DFT results

compound, symmetry, method, remark, result, lab value
YCuS2, No. 156, HSE06 hybrid DFT, -, calculated E_g^dir 3.04 eV; calculated E_g^SOC 2.34 eV, -
Sr2FeTaO6(11-1) surface, No. 14, "learned potential, on a structure that it relaxed and DFT didn't", -, "MLIP adsorption energy of H (MLIP-relaxed structure, no DFT relaxation) -0.14 eV", -
half-Heusler YNiBi, -, HSE06 hybrid DFT, -, calculated E_g^dir 1.24 eV, -
NbPtMoS7(001) surface, No. 12, r2SCAN+D4, -, surface energy 0.44 J/m2, -
Nb3Ir5, No. 38, r2SCAN meta-GGA, -, ΔH_f -0.58 eV/atom, -
dolomite-type BaTi(BO3)2, R-3, HSE06 hybrid DFT, -, Heyd–Scuseria–Ernzerhof (HSE06) bulk modulus B 105 GPa; shear modulus (HSE06) 47 GPa; elastic modulus E at the HSE06 level 122 GPa, -
Pb8Zr7SnO24, No. 221, r2SCANh, -, average volume per atom 14.2 Å³/atom, -
C14 HfAl2, No. 194, r2SCAN meta-GGA, -, average volume per atom 17.1 Å³/atom, -
Bi2MgTiO6, Pc, HSE06 hybrid DFT, -, calculated E_g^dir 4.04 eV; calculated E_g^SOC 3.35 eV, -
Ca2BiVO6, Cmc21, r2SCAN+rVV10, -, theoretical density 5.02 g/cm³; E_compound − E_competing phases -41 meV atom⁻¹; atomisation energy per atom 5.65 eV/atom, -
KAg3TiSe4, No. 215, r2SCAN+rVV10, -, theoretical density 4.72 g/cm³; E_compound − E_competing phases 35 meV atom⁻¹; atomisation energy per atom 3.65 eV/atom, -
Hf3Se2(001) surface, No. 139, r2SCAN meta-GGA, -, r²SCAN adsorption energy of H 0.65 eV; r²SCAN adsorption energy of Cl -0.52 eV; E_ads(H) − E_ads(Cl) (r2SCAN) 1.16 eV, -
MgTi(PO4)2, No. 26, r2SCAN+U, -, shear modulus 52 GPa; modulus of elasticity 122 GPa, -
BaPdTl3(112) surface, No. 107, RPBE, "on the Tl side of (112), next to Ba", dissociative adsorption barrier of gas-phase H2 (RPBE) 0.836 eV, -
Zr3NiP2, No. 62, r2SCAN meta-GGA, -, net magnetization 0.00 μ_B/atom, -
ScWO4, No. 13, r2SCAN+U+rVV10, -, maximum atomic magnetic moment μ_max 0.40 μB; saturation magnetic polarisation J_s 0.00 T; energy of the lowest non-ferromagnetic order relative to the ferromagnetic state -11.2 meV per magnetic atom, -
chalcopyrite AgInS2, I-42d, r2SCAN with spin-orbit coupling, -, "spin splitting at the bottom of the conduction band with the r2SCAN meta-GGA 0.000 meV; r²SCAN linear spin-splitting constant α_CBM 0.06 eV Å; Rashba character of the spin texture around the conduction band minimum in r²SCAN 0.00 %; fraction of the CBM spin texture along a single axis (r2SCAN) 50 %; r²SCAN-calculated overall uniaxial share of spin polarisation at the conduction band edge 50 %; ΔE_valley (VBM, r2SCAN) 0.000 meV", -
Mn2Al13, No. 2, r2SCAN meta-GGA, -, net magnetization 0.00 μ_B/atom, -
LaNiBiO, No. 129, DFT (PBEsol), -, theoretical density 9.03 g/cm³; E_compound − E_competing phases 100 meV atom⁻¹; density of states at the Fermi level 0.53 per eV per atom, -
WMoNiP3, No. 12, r2SCAN meta-GGA, -, average volume per atom 14.0 Å³/atom, -
PbSnS2, Pmc21, HSE06 hybrid DFT, -, calculated E_g^dir 1.47 eV; calculated E_g^SOC 0.84 eV, PbSnS2 (Pnma): optical gap = 1.05 eV
HgCd3Te4, No. 115, r2SCAN+rVV10, -, theoretical density 6.28 g/cm³; E_compound − E_competing phases 3 meV atom⁻¹; atomisation energy per atom 2.27 eV/atom, -
BaGaSiH, No. 156, r2SCAN meta-GGA, -, bulk modulus B 52 GPa, -
PdTe5, No. 10, HSE06 hybrid DFT, -, calculated VBM–CBM gap 0.00 eV, -
KSi2BO6, No. 19, r2SCAN meta-GGA, -, ε_∞ (r2SCAN) 2.45, -
Hf3Si2(221) surface, No. 127, DFT (PBEsol), -, surface energy 2.34 J/m2, -
SrZnSnSe4, Fdd2, r2SCAN meta-GGA, -, shear modulus 19 GPa; modulus of elasticity 48 GPa, -
CoPdGe2(110) surface, No. 26, r2SCAN meta-GGA, -, E_vac − E_F 4.65 eV, -
HoY3Fe4Ge8O28, No. 1, r2SCAN+U, -, ΔH_f -2.36 eV/atom, -
Bi15GaO24, No. 1, r2SCANh, -, ΔH_f -1.27 eV/atom, -
orthorhombic Y2TiO5, No. 62, r2SCAN+rVV10, -, shear modulus 72 GPa; modulus of elasticity 187 GPa, -
Fe2(C2O4)(HPO4)2·2H2O, No. 2, r2SCAN+rVV10, -, particle flatness (Wulff model) 1.82; largest {hkl} Wulff area fraction 38 %; surface energy weighted by Wulff facet area fractions 0.44 J/m2; E_f of a 5 nm nanoparticle -1.550 eV/atom, -